Computed values

Q: What does DFT (PBEsol) give for a substitutional As impurity at the P site (As<sub>P</sub>) in Sr<sub>2</sub>CuP<sub>2</sub>O<sub>8</sub> in C2/m (1 of 4 replaced) (remark: not the ground state)?
A: The unit cell dimension a is 11.56 angstrom, the b-axis length is 5.115 angstrom, the c is 6.608 angstrom, the mean dopant-site bond length (CN = 4) is 1.699 angstrom and the per-atom volume change ΔV/V<sub>0</sub> is 2.036 %.

Q: What does DFT (r2SCAN) give for a substitutional Sc impurity at the Ag site (Sc<sub>Ag</sub>) in 3R-AgInO<sub>2</sub> (1 of 7 replaced)?
A: The unit cell dimension a is 3.293 angstrom, the c is 19.07 angstrom, the mean dopant-site bond length (CN = 2) is 1.985 angstrom and the per-atom volume change ΔV/V<sub>0</sub> is 1.140 %.

Task: estimate the DFT (r2SCAN) result for a substitutional Y impurity at the Ba site (Y<sub>Ba</sub>) in Ba<sub>4</sub>Ca<sub>5</sub> in I4/mmm (1 of 12 replaced).
Answer: unit cell dimension a 12.24 angstrom, c 6.160 angstrom, mean dopant-site bond length (CN = 12) 4.118 angstrom and per-atom volume change ΔV/V<sub>0</sub> -3.299 %

Task: estimate the DFT (r2SCAN) result for ScZrGa4 in F-43m.
Answer: unit cell dimension a 7.427 angstrom

Task: estimate the DFT (r2SCAN) result for a substitutional Cu impurity at the Cd site (Cu<sub>Cd</sub>) (site 3 of 4) in Cd<sub>7</sub>ZnO<sub>8</sub> in P4/mmm (1 of 14 replaced).
Answer: unit cell dimension a 4.666 angstrom, c 9.248 angstrom, mean dopant-site bond length (CN = 6) 2.193 angstrom and per-atom volume change ΔV/V<sub>0</sub> -1.796 %

Task: estimate the DFT (r2SCAN) result for a substitutional Cu impurity at the Mg site (Cu<sub>Mg</sub>) (12-fold site) in anticotunnite Mg<sub>2</sub>Si (1 of 16 replaced).
Answer: unit cell dimension a 6.960 angstrom, b-axis length 4.130 angstrom, c 7.925 angstrom, mean dopant-site bond length (CN = 12) 2.924 angstrom and per-atom volume change ΔV/V<sub>0</sub> -2.916 %

Q: What does DFT (r2SCAN) give for a substitutional Mo impurity at the Fe site (Mo<sub>Fe</sub>) (8-fold site) in Ti<sub>3</sub>VFe<sub>4</sub> in P4/mmm (1 of 16 replaced) (remark: doubtful)?
A: The unit cell dimension a is 2.992 angstrom, the c is 12.03 angstrom, the mean dopant-site bond length (CN = 8) is 2.628 angstrom and the per-atom volume change ΔV/V<sub>0</sub> is 1.093 %.

Q: What does DFT (r2SCAN) give for a substitutional Cr impurity at the vanadium site (Cr<sub>V</sub>) in CaV<sub>2</sub>O<sub>6</sub> in C2/m (8.33% Cr-doped)?
A: The unit cell dimension a is 10.15 angstrom, the b-axis length is 3.643 angstrom, the c is 7.097 angstrom, the mean dopant-site bond length (CN = 5) is 1.795 angstrom and the per-atom volume change ΔV/V<sub>0</sub> is 0.004 %.

Task: estimate the DFT (r2SCAN) result for a substitutional La impurity at the Ba site (La<sub>Ba</sub>) in Ba<sub>2</sub>Nb<sub>2</sub>O<sub>7</sub> in C2/m (1 of 6 replaced).
Answer: unit cell dimension a 7.906 angstrom, b-axis length 10.39 angstrom, c 5.464 angstrom, mean dopant-site bond length (CN = 6) 2.435 angstrom and per-atom volume change ΔV/V<sub>0</sub> -2.374 %

Task: estimate the DFT (r2SCAN) result for a substitutional Zn impurity at the Al site (Zn<sub>Al</sub>) (9-fold site) in LaIrAl<sub>6</sub> in P4/mmm (1 of 24 replaced).
Answer: unit cell dimension a 4.291 angstrom, c 8.412 angstrom, mean dopant-site bond length (CN = 9) 2.808 angstrom and per-atom volume change ΔV/V<sub>0</sub> -0.125 %

Q: What does r2SCAN+D3(BJ) give for ZrTiSn<sub>2</sub>Se<sub>8</sub> in P3m1?
A: The unit cell dimension a is 3.755 angstrom and the c is 24.63 angstrom.

Task: estimate the hybrid DFT (HSE06) result for Li<sub>3</sub>YAs<sub>2</sub> in P-3m1.
Answer: unit cell dimension a 4.214 angstrom, c 6.764 angstrom, ρ<sub>calc</sub> 4.144 g/cm3, ⟨d<sub>NN</sub>⟩ 2.618 angstrom and shortest interatomic distance 2.529 angstrom

Q: What does hybrid DFT (HSE06) give for CsPbBiCl6 in P312?
A: The unit cell dimension a is 7.413 angstrom, the c is 7.582 angstrom, the ρ<sub>calc</sub> is 3.505 g/cm3, the ⟨d<sub>NN</sub>⟩ is 2.839 angstrom and the shortest interatomic distance is 2.727 angstrom.

Q: What does DFT (r2SCAN) give for Se substituting for P in Zn2SnSiP4 in I-4 (1 in 16)?
A: The unit cell dimension a is 5.532 angstrom, the c is 10.96 angstrom, the mean dopant-site bond length (CN = 4) is 2.557 angstrom and the per-atom volume change ΔV/V<sub>0</sub> is 1.279 %.

Q: What does DFT (r2SCAN) give for MnAu<sub>5</sub>In in P4/mmm?
A: The unit cell dimension a is 4.007 angstrom and the c is 8.318 angstrom.

Q: What does r2SCAN+rVV10 give for a substitutional Cl impurity at the Te site (Cl<sub>Te</sub>) (3-fold site) in SnSb<sub>2</sub>Te<sub>4</sub> in R-3m (1 of 16 replaced)?
A: The unit cell dimension a is 4.358 angstrom, the c is 41.35 angstrom, the mean dopant-site bond length (CN = 3) is 2.966 angstrom and the per-atom volume change ΔV/V<sub>0</sub> is -0.612 %.